Calculated properties

[PBE0-D3(BJ)//ωB97X-D3(BJ)] gas-phase dissociative electron attachment e⁻ + Hacac → CH3C(CH)OH + CH3CO⁻, parent molecule: acetylacetone (enol) (remark: not checked against measurements): thermochemical threshold at 0 K = 4.49 eV
[PBE0-D3(BJ)//ωB97X-D3(BJ)] gas-phase dissociative electron attachment e⁻ + SnMe3(NH2) → SnMe2(NH2)⁻ + CH3 (remark: not checked against measurements): thermochemical threshold at 0 K = 1.24 eV
[B2GP-PLYP-D3(BJ)//ωB97X-D3(BJ)] gas-phase dissociative ionization e⁻ + AgCl(PMe3) → Ag(PMe3)⁺ + Cl + 2 e⁻ (remark: not checked against measurements): thermochemical threshold at 0 K = 9.63 eV
[CCSD(T)//ωB97X-D3(BJ)] I-loss channel forming MoI⁻ in DEA to gaseous MoI2 (remark: not checked against measurements): thermochemical threshold at 0 K = 1.05 eV
[B2GP-PLYP-D3(BJ)//ωB97X-D3(BJ)] gas-phase dissociative ionization e⁻ + GaEt2Cl → GaEt2 + Cl⁺ + 2 e⁻ (remark: not checked against measurements): thermochemical threshold at 0 K = 17.59 eV
[PBE0-D3(BJ)//ωB97X-D3(BJ)] dissociative electron attachment to gas-phase CF3CHO yielding F⁻ and CF2CHO, parent molecule: trifluoroacetaldehyde (remark: not checked against measurements): thermochemical threshold at 0 K = 1.37 eV
[B2GP-PLYP-D3(BJ)//ωB97X-D3(BJ)] the gas-phase dissociative ionization e⁻ + Co(SiCl3)(CO)4 → Co(CO)4⁺ + SiCl3 + 2 e⁻ (remark: not checked against measurements; the double hybrid and the other functionals disagree; a ground state's spin is unsure): thermochemical threshold at 0 K = 12.01 eV
[r2SCAN-D4//ωB97X-D3(BJ)] gas-phase electron-impact dissociative ionization e + IrO2H → IrO2⁺ + H + 2e (remark: not checked against measurements): thermochemical threshold at 0 K = 14.07 eV